Relaxed structures from a DFT study of these cases:
- a Si dangling bond (backed by two O and one Si) with added SH near the interface of SiO2 on Si(001) (model 2)
- a Si dangling bond (backed by two O and one Si) near the interface of SiO2 on Si(001) (model 2)

They can include metastable forms and reference structures, such as a clean host or a free molecule. Learned potentials proposed many of the starting structures, and made any amorphous part.

A periodic cell (H6O84SSi167), relaxed in HSE06:
258
Lattice="12.1738 0 0 0 12.1738 0 0.0833 -0.0539 29.9199" pbc="T T T"
H 12.097 8.157 0.07
Si 9.045 6.936 0.228
Si 7.024 10.738 0.551
Si 4.103 5.247 0.682
O 7.833 7.917 0.689
Si 0.929 0.398 0.834
O 8.596 5.564 0.952
Si 10.05 3.002 1.111
O 3.886 6.795 1.086
Si 11.142 7.742 1.11
H 3.524 1.221 1.166
Si 4.911 1.749 1.244
Si 0.009 4.092 1.238
O 2.041 11.422 1.169
Si 10.908 11.632 1.282
O 2.984 9.094 1.904
Si 7.308 8.838 1.958
Si 6.15 0.043 2.226
Si 1.127 2.331 2.304
Si 8.732 4.583 2.255
Si 4.739 3.753 2.38
Si 3.541 7.648 2.432
Si 9.92 1.142 2.498
Si 12.043 6.062 2.481
Si 10.989 9.643 2.483
Si 2.511 10.557 2.471
Si 6.735 4.266 3.549
Si 5.585 8.002 3.523
Si 7.929 0.654 3.648
Si 9.026 9.184 3.632
Si 4.354 11.49 3.624
Si 2.954 2.999 3.682
Si 1.79 6.671 3.712
Si 10.268 5.453 3.838
Si 0.633 10.213 3.839
Si 11.647 1.808 3.883
Si 6.127 6.122 4.903
Si 3.677 1.159 4.977
Si 7.306 2.471 4.999
Si 4.937 9.712 5.028
Si 8.49 10.989 5.026
Si 2.388 4.831 5.053
Si 9.633 7.347 5.053
Si 0.046 12.1 5.133
Si 10.971 3.649 5.166
Si 1.219 8.422 5.177
Si 4.288 5.474 6.308
Si 1.894 0.558 6.417
Si 5.484 1.824 6.352
Si 9.11 3.026 6.429
Si 7.852 6.698 6.409
Si 11.497 7.881 6.436
Si 3.101 9.088 6.407
Si 6.703 10.356 6.411
Si 10.334 11.533 6.406
Si 0.617 4.265 6.489
Si 6.094 0.008 7.739
Si 4.88 3.655 7.714
Si 3.678 7.265 7.744
Si 9.739 1.186 7.761
Si 1.251 2.392 7.769
Si 8.498 4.867 7.763
Si 12.14 6.083 7.817
Si 7.277 8.526 7.769
Si 10.936 9.723 7.78
Si 2.482 10.915 7.773
Si 7.92 0.578 9.107
Si 11.586 1.77 9.112
Si 3.068 3.033 9.111
Si 6.687 4.243 9.12
Si 10.315 5.455 9.15
Si 1.831 6.711 9.116
Si 5.462 7.912 9.127
Si 9.107 9.115 9.12
Si 0.62 10.327 9.109
Si 4.291 11.567 9.116
Si 2.442 4.871 10.447
Si 3.669 1.199 10.485
Si 7.287 2.382 10.458
Si 10.94 3.59 10.451
Si 6.101 6.095 10.465
Si 9.726 7.313 10.482
Si 1.224 8.531 10.5
Si 4.87 9.753 10.482
Si 8.526 10.941 10.483
Si 12.197 12.127 10.504
Si 9.117 2.949 11.802
Si 0.596 4.246 11.767
Si 4.277 5.48 11.8
Si 7.911 6.728 11.84
Si 11.542 7.936 11.843
Si 6.695 10.365 11.83
Si 1.862 0.558 11.864
Si 5.485 1.784 11.858
Si 3.044 9.183 11.854
Si 10.364 11.497 11.859
Si 1.24 2.438 13.112
Si 8.502 4.818 13.068
Si 12.121 6.063 13.109
Si 3.694 7.333 13.122
Si 9.708 1.124 13.2
Si 4.904 3.655 13.154
Si 7.352 8.601 13.204
Si 10.979 9.72 13.312
Si 2.437 10.938 13.338
Si 6.034 12.119 13.254
Si 1.804 6.732 14.345
Si 11.597 1.789 14.428
Si 10.271 5.417 14.44
Si 3.071 3.041 14.46
Si 6.746 4.26 14.5
Si 5.521 7.959 14.494
Si 7.87 0.5 14.59
Si 9.132 9.164 14.69
Si 0.602 10.345 14.746
Si 4.273 11.491 14.743
Si 2.538 4.979 15.659
Si 7.402 2.437 15.822
Si 10.97 3.592 15.753
Si 6.361 6.198 15.781
Si 9.404 7.106 15.838
Si 3.647 1.289 15.914
Si 1.166 8.34 15.931
Si 12.15 0.143 15.994
Si 4.873 9.554 16.118
Si 8.483 10.97 16.162
O 7.871 6.65 16.398
Si 0.606 4.487 16.922
Si 4.226 6.032 16.982
Si 5.542 2.002 17.131
Si 11.494 7.29 17.08
Si 10.103 0.27 17.222
Si 9.349 2.6 17.16
Si 1.788 0.926 17.316
Si 3.207 8.21 17.256
O 12.113 5.854 17.561
Si 6.745 9.955 17.588
O 5.315 3.348 18.011
O 5.956 0.844 18.175
H 2.166 11.98 18.213
Si 1.462 3.013 18.484
O 11.367 8.121 18.459
O 9.136 3.381 18.613
Si 4.273 4.406 18.649
O 2.982 8.495 18.862
O 2.9 3.61 18.983
Si 5.979 11.639 18.988
O 9.914 10.158 19.159
O 8.879 7.806 19.302
Si 7.331 8.361 19.391
Si 10.486 11.652 19.38
O 6.305 7.085 19.481
Si 10.266 8.633 19.498
O 4.507 11.396 19.615
O 0.51 2.949 19.791
O 12.051 11.688 19.843
O 4.886 4.924 20.051
Si 8.921 3.234 20.215
O 7.044 11.787 20.192
O 7.907 2.017 20.489
Si 2.94 8.307 20.47
O 9.635 0.086 20.616
Si 5.389 6.344 20.62
O 2.312 0.014 20.797
O 10.336 2.913 20.915
O 4.082 7.248 20.946
O 1.453 7.873 20.933
O 10.987 8.613 20.93
Si 8.117 0.501 20.994
O 8.263 4.514 20.966
Si 3.637 11.259 20.964
Si 11.912 2.763 21.185
O 3.228 9.721 21.173
Si 0.737 12.102 21.163
S 7.174 9.278 21.337
Si 12.204 7.884 21.703
O 0.162 1.314 21.751
O 11.72 6.351 21.811
O 6.301 5.96 21.917
H 7.313 8.069 21.912
O 4.521 11.702 22.229
O 0.128 3.84 22.305
Si 7.347 4.766 22.292
O 0.619 10.981 22.289
H 7.924 0.36 22.437
O 6.605 3.391 22.738
Si 12.005 5.272 22.961
O 0.11 8.623 23.15
O 8.242 5.214 23.572
Si 12.213 10.193 23.552
O 4.976 1.554 23.737
O 1.137 5.775 23.742
Si 4.594 -0.007 23.765
O 10.705 10.724 23.807
O 10.801 5.286 24.019
Si 6.112 2.63 24.082
O 3.148 11.911 24.441
Si 9.41 4.786 24.618
O 5.709 11.377 24.61
O 9.532 3.175 24.747
O 7.322 1.856 24.843
O 8.201 10.626 24.795
O 0.971 10.473 24.851
O 5.467 3.74 25.048
O 3.223 5.22 25.032
O 5.596 6.349 24.962
O 6.322 8.865 24.972
Si 9.72 11.086 25.035
O 9.652 0.53 25.222
Si 1.64 5.399 25.212
Si 6.718 10.382 25.356
Si 8.827 1.907 25.451
Si 4.734 5.089 25.494
Si 2.376 10.97 25.493
O 0.968 3.976 25.64
Si 6.03 7.59 25.899
O 3.298 9.706 25.9
O 9.175 5.464 26.073
O 1.264 6.617 26.213
O 10.302 10.185 26.241
O 2.898 2.44 26.573
Si 1.37 2.906 26.794
O 7.351 7.229 26.752
O 0.437 1.559 26.853
O 4.832 7.897 26.934
O 2.119 11.749 26.88
O 8.772 2.205 27.034
O 6.646 10.541 26.984
O 4.736 5.135 27.108
H 3.612 2.632 27.186
Si 8.26 6.012 27.29
Si 3.715 8.99 27.297
O 12.008 8.503 27.512
Si 1.077 7.428 27.602
Si 11.117 9.873 27.587
Si 0.889 0.225 27.688
O 7.297 4.793 27.772
O 2.411 8.291 27.941
O 11.993 11.206 27.872
O 5.415 2.901 28.099
O 1.153 3.691 28.172
Si 5.762 4.49 28.157
O 5.478 0.278 28.292
O 4.412 10.034 28.334
Si 5.819 10.856 28.369
O 9.282 0.149 28.53
O 9.128 6.574 28.541
Si 8.865 1.711 28.552
O 0.904 6.277 28.745
O 9.997 9.784 28.777
Si 5.846 1.659 29.058
O 1.268 0.722 29.184
O 7.439 1.8 29.298
Si 1.297 4.792 29.32
O 9.85 2.646 29.424
O 5.47 5.114 29.608
Si 9.39 11.086 29.607
O 2.858 4.739 29.796
